Calculated properties

* CsGeI2Br (Pmmm): PET-OMat-S (machine-learned potential) volume 40.8 Å³ per atom
* ordered KCl₀.₅Br₀.₅ (#166): GGA-PBE volume 35.0 Å³ per atom
* ordered TaTiSi₁.₅Ge₀.₅ (#25), (2,2) superlattice: GGA-PBEsol volume 15.2 Å³ per atom
* TaPbS₂ (#194): GGA-PBEsol volume 21.2 Å³ per atom